DFT results

ordered Mg0.5Zn0.5O (No. 6), -2.25% biaxial strain parallel to (001), zero out-of-plane strain
functional: rigid-ion Morse (force field)
energy relative to the unstrained structure: 10.96 meV per atom
average in-plane normal stress (+ tensile, − compressive): -6.900 GPa

Nb4Co7Cu (No. 10), [001] axis strained uniaxially by +1.5%
functional: SevenNet-0 (machine-learned potential)
energy relative to the unstrained structure: 1.059 meV per atom
stress along the uniaxial loading direction (positive for tension): 1.743 GPa

GeSi5N8 (Pm), -0.75% biaxial strain in the (001) plane
functional: PET-OMat-S (machine-learned potential)
energy relative to the unstrained structure: 1.669 meV per atom
average in-plane normal stress (+ tensile, − compressive): -3.277 GPa

tausonite (STO), -3% equibiaxial strain in (111)
functional: LDA
energy relative to the unstrained structure: 27.46 meV per atom
average in-plane normal stress (+ tensile, − compressive): -13.03 GPa

MgCNi3 (Pm-3m), -1.6% biaxial strain in the (001) plane
functional: SevenNet-0 (machine-learned potential)
energy relative to the unstrained structure: 3.408 meV per atom
average in-plane normal stress (+ tensile, − compressive): -3.161 GPa

ordered CsCl0.5Br0.5 (No. 99), -1.5% equibiaxial strain in (001)
functional: PBE
energy relative to the unstrained structure: 2.342 meV per atom
average in-plane normal stress (+ tensile, − compressive): -0.519 GPa

Pb3S2Te (No. 139), under uniaxial strain of -1.5% in the [001] direction, other dimensions fixed
functional: LDA
energy relative to the unstrained structure: 3.100 meV per atom
stress along the uniaxial loading direction (positive for tension): -2.442 GPa

SnAl2GeO6 (No. 146), +2.4% equibiaxial strain in (0001)
functional: MACE-MPA-0 (machine-learned potential)
energy relative to the unstrained structure: 14.52 meV per atom
average in-plane normal stress (+ tensile, − compressive): 8.793 GPa

Co6PtNi (No. 187), [11-20] axis strained uniaxially by -1%
functional: EAM (force field)
energy relative to the unstrained structure: 0.586 meV per atom
stress along the uniaxial loading direction (positive for tension): -1.706 GPa

Na2Mg2CS (No. 99), -0.75% equibiaxial strain in (001)
functional: SevenNet-l3i5 (machine-learned potential)
energy relative to the unstrained structure: 0.541 meV per atom
average in-plane normal stress (+ tensile, − compressive): -0.662 GPa

titanium dioxide(B), -3% equibiaxial strain in (001)
functional: SevenNet-l3i5 (machine-learned potential)
energy relative to the unstrained structure: 22.38 meV per atom
average in-plane normal stress (+ tensile, − compressive): -9.734 GPa

SnSi3Ge4 (Amm2), -1% biaxial strain in the (010) plane
functional: LDA
energy relative to the unstrained structure: 2.371 meV per atom
average in-plane normal stress (+ tensile, − compressive): -1.648 GPa

ordered ZnS0.5Te0.5 (No. 156), [1-100] axis strained uniaxially by -2.25%
functional: Stillinger-Weber (force field)
energy relative to the unstrained structure: 4.812 meV per atom
stress along the uniaxial loading direction (positive for tension): -2.828 GPa

ordered Ge0.5Si0.5O2 (No. 20), +1% equibiaxial strain in (010)
functional: r2SCAN
energy relative to the unstrained structure: 0.421 meV per atom
average in-plane normal stress (+ tensile, − compressive): 0.466 GPa

cubic LAO, [110] axis strained uniaxially by +1%
functional: PET-OMAD-S (machine-learned potential)
energy relative to the unstrained structure: 1.203 meV per atom
stress along the uniaxial loading direction (positive for tension): 3.479 GPa

cesium peroxide (No. 71), +2% biaxial strain parallel to (100), zero out-of-plane strain
functional: PET-MAD-S 1.6 (machine-learned potential)
energy relative to the unstrained structure: 3.489 meV per atom
average in-plane normal stress (+ tensile, − compressive): 0.936 GPa